MoCl5* + Al* → MoCl4* + AlCl* on Mo(321) was studied in harmonic transition-state theory on rev-vdW-DF2 (remark: this method missed its lab check on barriers; the barrier may be far too high, as the path may not begin at the reactant's lowest pose), where its log10 of the forward rate constant in s⁻¹ at 200 °C, per site at unit coverages equals 3.8, its log10 of the forward rate constant in s⁻¹ at 300 °C, per site at unit coverages equals 5.4, its log10 of the forward rate constant in s⁻¹ at 400 °C, per site at unit coverages equals 6.4 and its log10 of the reverse rate coefficient in s⁻¹ per surface site at 300 °C, for unit coverages of the reacting species equals -1.4.

the gas-phase dissociative electron attachment e⁻ + AlMe2I → AlMeI⁻ + CH3 was studied in CCSD(T)//ωB97X-D3(BJ) (remark: not checked against measurements), where its thermodynamic energy threshold E_thr at 0 K equals 1.63 eV.

Within r2SCAN+rVV10, HfCp(NMe2)3 adsorbed on Si(100)-(2×1), with one F on each dimer atom (coverage 0.85 per nm², intact) (remark: not checked against measurements; partly dissociated, with a bond stretched by over 18%; at best metastable, as a reacted form is lower in r2SCAN+rVV10) is found to have an energy of adsorption, negative when adsorption is favorable of -1.25 eV.

Si-substituted InAs (F-43m, In-site dopant fraction 6.25%, dopant concentration 1.1×10²¹ cm⁻³) (periodic array of neutral dopants, at the undoped r2SCAN+rVV10 lattice, no spin-orbit coupling) was studied in HSE06 on r2SCAN geometries (remark: this method missed its lab check; the sampled k-points may miss some valleys), where its optical band gap widening (undoped host, same electron concentration, jellium background) equals 1.578 eV, its optical effective mass for the same electron doping modelled by a uniform neutralising background instead of dopants equals 0.248 m_0 and its bare plasma frequency ω_p of the dopant-free host with equally many electrons in jellium equals 2.49 eV.